Calculated properties

- barium-doped Hf0.5Zr0.5O2 in the polar Pca2_1 phase, Ba on 3.12% of cation sites with compensating V_O on 1.56% of O sites, (001) film at -1% biaxial strain, one quasi-random Zr16Hf15BaO63 cell, uniform polarization reversal with oxygen crossing the cation planes, through Pbcm: r2SCAN (remark: not checked against measurements) switching barrier Eb 149.2 meV per formula unit, relative energy of the reversed state (initial state = 0, dopants not redistributed) 0.7 meV per formula unit, spontaneous polarisation along c, taken as half the switched charge 64.2 μC cm⁻²
- wurtzite Al0.75Sc0.25N with Ca on 4.17% of the cation sites and Si on 4.17% of the cation sites, stress-free, one quasi-random Al32Sc12Si2Ca2N48 cell, lowest unconstrained path found for polarization reversal in 48 formula units: r2SCAN+rVV10 (remark: not checked against measurements) switching barrier Eb 75.7 meV per formula unit
- Al-doped ferroelectric orthorhombic ZrO2 (Pca2_1) with 12.5% of the cations substituted, the dopants clustered on neighboring sites and charge-compensating vacancies on 3.12% of the O sites, stress-free, Zr28Al4O62 cell, uniform polarization reversal with the polar and spacer layers swapping roles: HSE06 on r2SCAN+rVV10 geometries (remark: not checked against measurements) switching barrier Eb 26.0 meV per formula unit
- polar orthorhombic (Pca21) ZrO2 with La on 6.25% of the cation sites and Mo on 3.12% of the cation sites, stress-free, one quasi-random Zr29La2MoO64 cell, lowest unconstrained path found for polarization reversal in 32 formula units: r2SCAN (remark: not checked against measurements) switching barrier Eb 10.5 meV per formula unit
- (Ca, Zr)-codoped w-GaN with Ca on 16.7% and Zr on 16.7% of cation sites, (0001) film at +2% biaxial strain, one quasi-random Ga32Ca8Zr8N48 cell, lowest unconstrained path found for polarization reversal in 48 formula units: PBEsol (remark: not checked against measurements) switching barrier Eb 66.7 meV per formula unit
- (Mg, Mo)-codoped w-GaN with Mg on 12.5% and Mo on 4.17% of cation sites, stress-free, one quasi-random Ga40Mg6Mo2N48 cell, uniform polarization reversal through the layered hexagonal structure: HSE06 on r2SCAN+rVV10 geometries (remark: not checked against measurements) switching barrier Eb 336.5 meV per formula unit
- (Ga, Y)-codoped w-AlN with Ga on 12.5% and Y on 12.5% of cation sites, stress-free, one quasi-random Al36Ga6Y6N48 cell, lowest unconstrained path found for polarization reversal in 48 formula units: r2SCAN (remark: not checked against measurements) switching barrier Eb 65.9 meV per formula unit
- Al,W-codoped polar orthorhombic HfO2 (Pca2₁) with 6.25% Al and 3.12% W on the cation sites, stress-free, one quasi-random Hf29Al2WO64 cell, uniform polarization reversal through the tetragonal structure: LDA (remark: not checked against measurements; the tetragonal structure is distorted) switching barrier Eb 49.6 meV per formula unit, relative energy of the reversed state (initial state = 0, dopants not redistributed) 9.3 meV per formula unit, spontaneous polarisation along c, taken as half the switched charge 52.6 μC cm⁻²
- Mg,Nb-codoped polar orthorhombic HfO2 (Pca2₁) with 3.12% Mg and 6.25% Nb on the cation sites, stress-free, one quasi-random Hf29Nb2MgO64 cell, uniform polarization reversal through the tetragonal structure: HSE06 on r2SCAN+rVV10 geometries (remark: not checked against measurements) switching barrier Eb 61.8 meV per formula unit
- N-doped Pca2₁ HfO2 with N substituting on 3.12% of the anion sublattice and compensating O vacancies on 1.56% of O sites, (111) film at +2% biaxial strain, Hf32O61N2 cell, lowest unconstrained path found for polarization reversal in 32 formula units: PBEsol (remark: not checked against measurements) switching barrier Eb 33.6 meV per formula unit
- ZrO2:Ce (Pca2₁, Ce on 6.25% of cation sites), (111) film at +1% biaxial strain, one quasi-random Zr30Ce2O64 cell, lowest unconstrained path found for polarization reversal in 32 formula units: PBEsol (remark: not checked against measurements; its saddle is one of uniform reversal) switching barrier Eb 26.1 meV per formula unit
- ZrO2:Ti (Pca2₁, Ti on 12.5% of cation sites), (111) film at +2% biaxial strain, one quasi-random Zr28Ti4O64 cell, uniform polarization reversal with the polar and spacer layers swapping roles: PBEsol (remark: not checked against measurements; the polar phase is strongly distorted) switching barrier Eb 14.9 meV per formula unit, relative energy of the reversed state (initial state = 0, dopants not redistributed) -1.8 meV per formula unit, spontaneous polarisation along c, taken as half the switched charge 38.5 μC cm⁻²
- beryllium-doped ZrO2 in the polar Pca2_1 phase, Be on 3.12% of cation sites with compensating V_O on 1.56% of O sites, (001) film at 0% biaxial strain, one quasi-random Zr31BeO63 cell, uniform polarization reversal with the polar and spacer layers swapping roles: LDA (remark: not checked against measurements) switching barrier Eb 21.5 meV per formula unit, relative energy of the reversed state (initial state = 0, dopants not redistributed) -5.1 meV per formula unit, spontaneous polarisation along c, taken as half the switched charge 48.2 μC cm⁻²
- polar orthorhombic (Pca21) HfO2 with Y on 6.25% of the cation sites and W on 3.12% of the cation sites, stress-free, one quasi-random Hf29Y2WO64 cell, uniform polarization reversal with oxygen crossing the cation planes, through Pbcm: LDA (remark: not checked against measurements) switching barrier Eb 160.7 meV per formula unit, relative energy of the reversed state (initial state = 0, dopants not redistributed) 0.6 meV per formula unit, spontaneous polarisation along c, taken as half the switched charge 67.5 μC cm⁻²
- polar o-ZrO2 co-doped with cation-site La (6.25%) and anion-site F (3.12%), stress-free, one quasi-random Zr30La2O62F2 cell, uniform polarization reversal with the polar and spacer layers swapping roles: r2SCAN (remark: not checked against measurements) switching barrier Eb 45.9 meV per formula unit, relative energy of the reversed state (initial state = 0, dopants not redistributed) 29.7 meV per formula unit, spontaneous polarisation along c, taken as half the switched charge 45.8 μC cm⁻²
- polar orthorhombic (Pca21) HfO2 with Ti on 12.5% of the cation sites, (111) film at 0% biaxial strain, one quasi-random Hf28Ti4O64 cell, uniform polarization reversal through the tetragonal structure: PBEsol (remark: not checked against measurements; the tetragonal structure is distorted) switching barrier Eb 62.3 meV per formula unit, relative energy of the reversed state (initial state = 0, dopants not redistributed) 2.1 meV per formula unit, spontaneous polarisation along c, taken as half the switched charge 55.1 μC cm⁻²